First-principles data

Q: What does optB88-vdW//r²SCAN+rVV10 give for an inhibitor layer of CF3COOH (bound by CF3COOH → C2O2F3* + ½ H2) on Ru(0001) (clean surface) (1.57 nm² surface unit cell) (remark: r2SCAN+rVV10 missed its lab check on layers' densities and losses)?
A: The ΔE per molecule added, θ = 4.4 → 5.1 nm⁻² is -1.41 eV, the ΔE per molecule added, θ = 5.1 → 5.7 nm⁻² is -1.20 eV, the ΔE per molecule added, θ = 5.7 → 6.3 nm⁻² is -0.50 eV and the ΔE per molecule added, θ = 6.3 → 7 nm⁻² is 1.23 eV.

Task: estimate the r2SCAN result for a Ga atom (bonded to 6 O; to 5 O without the defect; 2.38 Å from the defect) at interstitial H (charge -1; as a hydroxyl; nearest metals Ga at 2.4 Å, Ga at 2.4 Å, In at 2.5 Å, In at 2.6 Å and Ga at 3.0 Å) in amorphous In-Ga oxide (In:Ga = 1:5) (remark: not checked against measurements; a learned potential made the glass; metals trap two of the electrons, and in HSE06 such forms are almost never as stable as charge +1; without the cell's charged background, about 0.2 eV higher per unit of positive charge; with the core hole its sign may differ).
Answer: Ga 1s binding energy shift without final-state effects, relative to the Ga average in the defect-free film -0.26 eV and defect-induced initial-state shift in the Ga 1s binding energy of the same atom -0.01 eV

Q: What does LC-ωPBE-D3(BJ)/SMD//B3LYP-D4 give for the aqueous reaction between the HF2⁻ anion and SiH3-Br that breaks the Si–Br bond (microsolvated by 3 extra waters, 1 mol/L etchant, associative route) (remark: this method missed its lab check)?
A: The ΔGRC relative to isolated reactants (T = 25 °C) is 29.5 kJ/mol, the free energy of the adduct intermediate relative to the isolated reactants at 25 °C is -15.9 kJ/mol and the relative Gibbs energy of the post-reaction complex (25 °C, separated reactants as zero) is -40.2 kJ/mol.

Q: What does PBEsol give for the band of the rock of OH2 bonded to Ga (3 modes per cell) on (3 OH + H2O)/GaN(0001) with one adsorbate atop every surface Ga (1.0 nm² supercell) (remark: not checked against measurements; the slab has an unscreened polarization field; rough, from few k-points)?
A: The IIR per cell (in-plane, x + y) is 840 km/mol.

Task: estimate the r2SCAN result for the 102 O atoms in amorphous In-Ga-Zn-O (In:Ga:Zn = 1:4:1) (defect-free quenched configuration #1) (remark: such values missed their lab check; a learned potential made the glass).
Answer: overall mean magnitude of the ¹⁷O NMR quadrupolar coupling C_Q 4.52 MHz, average magnitude of C_Q(¹⁷O) for the 79 O atoms bonded to 3 metals 5.02 MHz and average magnitude of C_Q(¹⁷O) for the 23 O atoms bonded to 4 metals 2.79 MHz

Q: What does r²SCAN+rVV10 give for a shorted FeCAP made of (001)-oriented Pca21 ZrO2 and Pt(111) electrodes (8 cation planes thick, fcc Pt strained to fit the film, abrupt single-domain model, polarization counted from cubic fluorite, planes counted from the interface that the polarization points away from) (remark: not checked against measurements; the electrode is strained by up to 5.3%; an electrode reconstructed)?
A: The avg. cation Bader charge, cation plane no. 7 is 2.68 e and the avg. cation Bader charge, cation plane no. 8 is 2.51 e.

Q: What does DD-r²SCAN give for a substitutional nitrogen impurity complexed with hydrogen in an interstitial position in Ge (most favourable atomic arrangement for each defect charge) (remark: unreliable, as a carrier is only weakly bound)?
A: The algebraically smallest eigenvalue of Pij, the elastic dipole tensor, in the -1 charge state with EF at the valence-band edge (positive if the crystal expands) is -6.0 eV, the elastic dipole P_mid (intermediate eigenvalue, positive for outward expansion of the crystal), charge -1, EF = VBM is -6.0 eV and the maximum eigenvalue of the elastic dipole tensor Pij for q = -1 and EF = E_VBM (positive = expansive) is 4.8 eV.

Q: What does HSE06 ΔSCF on r²SCAN+rVV10 geometries give for a C atom (in C4H14HfN3; bonded to 3 H and N; one of 4 alike) of the adsorbed product of the step N-Hf(NMe2)3* + NH3 → N-Hf(NH2)(NMe2)2* + HNMe2 (earlier: Hf(NMe2)4 binds at N-H and loses NMe2 as HNMe2) on (0001) surface of β-Si3N4 with NH2 and NH coverages of 6.0 and 6.0 nm⁻² (coverage 0.67 × 10¹⁴ cm⁻²) (remark: not checked against measurements; the product may have lower forms)?
A: The C 1s BE shift from C attached to 3 H and one N in TDMAHf vapor is -1.82 eV.

Q: What does LAK ΔSCF on r²SCAN geometries give for an O atom (of a hydroxyl; neighbours Zn at 1.99 Å (which has 4 O), Zn at 2.03 Å (5 O); H at 0.969 Å; 0.97 Å from the defect) at interstitial H (charge -1; as a hydroxyl; nearest metals Zn at 2.4 Å, Zn at 2.4 Å, Ga at 3.1 Å, In at 3.4 Å and Ga at 3.4 Å) in amorphous In-Ga-Zn-O (In:Ga:Zn = 1:1:4) (remark: a learned potential made the glass; metals trap two of the electrons, and in HSE06 such forms are almost never as stable as charge +1; without the cell's charged background, about 0.2 eV higher per unit of positive charge)?
A: The core-electron binding energy shift ΔCEBE of O 1s from the O mean in the defect-free film is 0.70 eV.

Task: estimate the r²SCAN-D4//ωB97X-D3(BJ) result for the gas-phase dissociative ionization e⁻ + GaH3(NMe3) → GaH3⁺ (as loosely held pieces) + NMe3 + 2 e⁻ (remark: not checked against measurements).
Answer: thermodynamic threshold energy at 0 K 11.27 eV

Q: What does r²SCAN-D4/SMD//B3LYP-D4 with no outer waters give for the aqueous equilibrium [Fe(H2O)6]²⁺ + C2H7NO ⇌ [Fe(C2H7NO)(H2O)4]²⁺ + 2 H2O (ligand, in any protonation state: ethanolamine) (remark: the same calculation in ωB97M-V/SMD missed its lab check; the method's mean absolute error on like measurements is 8.8 log units)?
A: The base-10 logarithm of the binding constant K at 25 °C is 5.7.

Task: estimate the PBEsol result for hexagonal CaNi4B (No. 191) (structure optimized with r2SCAN).
Answer: resistivity–mean free path product for transport along a, constant-λ approximation 17.0 ×10⁻¹⁶ Ω m², (ρ₀λ)_c, constant mean free path 17.4 ×10⁻¹⁶ Ω m² and ρ·λ (constant-MFP model, with ρ taken as 3/Tr σ) 17.1 ×10⁻¹⁶ Ω m²

Q: What does transition-state theory on HSE06-D3(BJ)//r²SCAN+rVV10 give for HfCl4 adsorbed on a full inhibitor layer of butylphosphonic acid (bound by BuPO3H2 + OH* → PC4H10O3* + H2O; 3.4 per nm²), less one molecule per cell, on OH-terminated amorphous SiO2 (4.1 OH nm⁻²) (supercell area 1.45 nm², p_gas = 10 Pa) (remark: not checked against measurements; one patch of a glass that a learned potential made; the slab has a lower form; with estimated vibrations)?
A: The log10 of the equilibrium site occupancy (fraction of sites) by the intact molecule at 250 °C, neglecting reactions is 0.0.

Task: estimate the HSE06-D3(BJ)//r²SCAN+rVV10 result for the reaction P (second layer) + Si (top layer) → P (top layer) + Si (second layer) (direct exchange between the top two layers; the two bonded atoms swap places directly, with no adatom or vacancy to help) on unpassivated, adsorbate-free Si(001) surface, 2×1 (surface cell area 2.36 nm²) (remark: not checked against measurements; a bare dimer is flat rather than buckled in some state; its electronic state is in doubt).
Answer: barrier height 1.57 eV

Q: What does r2SCAN give for a Zn atom (bonded to 4 O; 3.69 Å from the defect) at an O vacancy holding one H (charge +1; as H on metal; the missing O was bonded to 3 Ga; nearest metals Ga at 1.7 Å, Ga at 2.0 Å, Ga at 2.7 Å, Zn at 3.2 Å and Zn at 3.2 Å) in gallium zinc oxide (amorphous, 1 Ga per 1 Zn) (remark: such values missed their lab check; a learned potential made the glass)?
A: The QCC C_Q for Zn-67 is 15.3 MHz and the electric-field-gradient (EFG) asymmetry η is 0.75.

Q: What does r²SCAN+rVV10 on rev-vdW-DF2 geometries give for single Pt atom on freestanding pristine monolayer 1H-TaS2 (remark: this method missed its lab check; noisy, as this method makes the sheet falsely magnetic)?
A: The E_sheet + E_free atom − E_sheet+atom at the most stable site is 3.95 eV and the energy at the penetration transition state, referenced to the free atom is -1.28 eV.

Q: What does optB88-vdW//rev-vdW-DF2 give for the elementary step BI(ads) + H(ads) → HI(ads) + B(ads) on Mo(321) (remark: the same calculation in rev-vdW-DF2 missed its lab check; only an estimate, as no saddle converged; the top lies below the separated reactants or products)?
A: The Ea relative to separately adsorbed reactants is 0.51 eV.

Task: estimate the harmonic transition-state theory on RPBE//rev-vdW-DF2 result for the reaction CH3C(CH3)OH* → CH3C(CH2)OH* + H* on Rh(111).
Answer: log10 of the rate constant of the forward reaction in s⁻¹ at 200 °C 7.2, log10 of the rate constant of the forward reaction in s⁻¹ at 300 °C 8.2, log10 of the rate constant of the forward reaction in s⁻¹ at 400 °C 8.9 and log10 of the backward rate constant in site⁻¹ s⁻¹ at 300 °C and unit coverages 6.7

Task: estimate the ωB97M-V/SMD//B3LYP-D4 result for the combined attack of HF and H3O⁺ on a Si(OSiH3)(OH)2-OSiH3 cluster representing SiO2 with Si–O bond rupture in aqueous medium (associative reaction path, 1 M etchant as a preformed complex, 3 added explicit waters) (remark: this method missed its lab check).
Answer: electronic energy of the third intermediate (an adduct) with respect to the isolated reactants -43.8 kJ/mol, electronic energy of TS4 (Si–O bond cleavage) relative to the separated reactants -38.4 kJ/mol and relative electronic energy of the product complex (separated reactants set to zero) -59.2 kJ/mol

Task: estimate the HSE06 (relaxed in HSE06) result for H interstitial in amorphous Ga-Zn-O (Ga:Zn = 1:5) (150-atom supercell, sample 3, EF at the CBM, referenced to ½H2) (remark: a learned potential made the glass; not checked against measurements).
Answer: lowest defect formation energy over all sites, charge state +1 -0.63 eV, defect formation energy at the lowest-energy site (q = -1, only the hydride counted for q = -1) 0.43 eV and formation energy of a hydroxyl with two nearby trapped electrons at the most stable site in charge state -1 0.20 eV

Q: What does r²SCAN+rVV10 give for the tetragonal polymorph of HfO2 (P42/nmc) with 12.5% of its cation sites taken by Ga and 12.5% by Ta (cell and ions relaxed to zero stress, single Hf24Ga4Ta4O64 SQS cell) (remark: the tetragonal cell is distorted, and is tetragonal only on average)?
A: The Bader charge of Ga (average) is 2.02 e, the Bader charge of Hf (average) is 2.73 e, the Bader charge of Ta (average) is 3.03 e and the Bader charge of O (average) is -1.34 e.

Q: What does ωB97M-V//ωB97X-D3(BJ) give for the gas-phase dissociative electron attachment e⁻ + CoCp(CO)(NH3) → Co(CO)(NH3) + Cp⁻ (remark: not checked against measurements; the double hybrid and the other functionals disagree; a ground state's spin is unsure)?
A: The thermodynamic threshold energy at 0 K is 1.06 eV.

Task: estimate the HSE06 result for hafnium incorporated on the germanium sublattice in rutile GeO2 (most favourable atomic arrangement for each defect charge) (remark: not checked against measurements).
Answer: relaxation volume in charge state 0 10.2 Å³, biaxial strain coefficient of the formation energy, (001) plane, tensile strain positive, charge state q = 0 -156 meV/% and ∂E_form/∂ε for [100] uniaxial loading with free lateral relaxation, tensile strain positive, charge 0 -43 meV/%

Task: estimate the r²SCAN + T-matrix and Boltzmann transport result for vanadium incorporated on the hafnium sublattice in baddeleyite-type HfO2 (direction-averaged, q = +1, n_def = 1e20 cm⁻³, carrier-phonon scattering not included) (remark: this method missed its lab check on dopants that give free carriers; the defect's scattering is probably a little low; the host's anharmonic force constants fit less well than usual).
Answer: lattice contribution to the thermal conductivity at 200 K 15.9 W/m-K, lattice contribution to the thermal conductivity at 400 K 8.31 W/m-K and lattice contribution to the thermal conductivity at 600 K 5.81 W/m-K

Task: estimate the r²SCAN with semicore states result for an O atom (bonded to 1 In, 1 Ga and 2 Zn at 1.88 to 2.14 Å) in amorphous InGaZnO4 (defect-free, quenched sample 6) (remark: such values missed their lab check; a learned potential made the glass).
Answer: NQCC C_Q for ¹⁷O 2.22 MHz

Q: What does PBEsol ΔSCF on r²SCAN geometries give for an Al atom (bonded to 6 O at 1.88 to 2.05 Å; 3.9 Å into the amorphous Al2O3 from the electrode's outer plane) in a stack of amorphous Al2O3 between TaN(001) electrodes with 4.8 more O per nm² (remark: atoms' shifts narrowly missed their lab check; one small model of the interface; the stack has a lower, rebuilt form; the oxide's binding energies are probably too high)?
A: The EB(Al 2p) relative to EF, calibrated to one measured peak is 75.55 eV.

Task: estimate the r²SCAN on r²SCAN+rVV10 geometries result for phosphorus-doped 2H-WSe2 (P63/mmc) at a doping level of 5.0×10²⁰ atoms/cm³ (1.56% Se-site substitution) (ordered uncharged dopants in a bulk layered crystal, r2SCAN+rVV10-optimized lattice of the undoped material, spin-orbit effects ignored) (remark: the same calculation in HSE06 missed its lab check).
Answer: plasma effective mass of holes (undoped host, rigid bands, same carrier density) 0.885 m_e and rigid-band unscreened plasma energy of the pristine host at equal hole density 0.886 eV

Q: What does transition-state theory with Eckart tunneling on ωB97M-V//ωB97X-D3(BJ) give for the gas-phase oxidative addition Co(CO)3 + N2H4 → Co(NH2)2(CO)3 (remark: this method missed its lab check on rates; may be far slower at low pressure)?
A: The log10(k∞/cm³ molecule⁻¹ s⁻¹) at 100 °C is -26.9, the log10(k∞/cm³ molecule⁻¹ s⁻¹) at 200 °C is -24.9, the log10(k∞/cm³ molecule⁻¹ s⁻¹) at 300 °C is -23.2 and the log10(k∞/cm³ molecule⁻¹ s⁻¹) at 400 °C is -21.9.

Task: estimate the HSE06-D3(BJ)//r²SCAN+rVV10 result for the reaction Si-H* + HfCl4 → Si-HfCl3* + HCl (ligand exchange on a hydrogen-ended surface) on Si(111), with one H on each top Si atom (surface cell area 1.15 nm²) (remark: not checked against measurements).
Answer: E_ads of the unreacted molecule (negative = bound) -0.57 eV, overall reaction energy, from separated reactants to separated products 1.13 eV, E_rxn with the gaseous product still adsorbed, relative to the separated reactants 1.01 eV and desorption energy of the gas-phase product 0.12 eV

Q: What does HSE06 give for nitrogen incorporated on the oxygen sublattice complexed with silicon incorporated on the indium sublattice in bixbyite In2O3 (charge +3, spin 1/2, on the In site with 6 O at a mean 2.19 Å, about C1 symmetry, nucleus: Si with 4 O at 1.73 to 1.82 Å and 1 N at 1.79 Å, part of the defect, 1.79 Å from the atom with the most spin) (remark: the isotropic part lacks core polarization)?
A: The A_iso(²⁹Si) is 33.3 MHz and the axial component b of the ²⁹Si hyperfine tensor (A∥ = a + 2b) is -0.18 MHz.

Q: What does PBEsol on r²SCAN+rVV10 geometries give for a suspended 3-cation-layer-thick TiO2 membrane cut parallel to the (112) plane of anatase (I41/amd) (bare surfaces) (remark: not checked against measurements; these methods wrongly put other TiO2 phases below rutile)?
A: The energy relative to bulk rutile (P42/mnm) is 448.8 meV per cation and the energy of the parent bulk crystal relative to bulk rutile (P42/mnm) is -63.4 meV per cation.

Task: estimate the harmonic transition-state theory on r²SCAN+rVV10//rev-vdW-DF2 result for the reaction SiHOCH(CH2N(CH3)2)(CH3)* → SiOCH(CH2N(CH3)2)(CH3)* + H* on Cu(111) (remark: the same calculation in rev-vdW-DF2 missed its lab check on barriers; a lower path, on which other bonds change too, may exist).
Answer: log10 of the rate constant of the forward reaction in s⁻¹ at 200 °C 8.5, log10 of the rate constant of the forward reaction in s⁻¹ at 300 °C 9.3, log10 of the rate constant of the forward reaction in s⁻¹ at 400 °C 9.9 and log10 of the backward rate constant in site⁻¹ s⁻¹ at 300 °C and unit coverages 9.8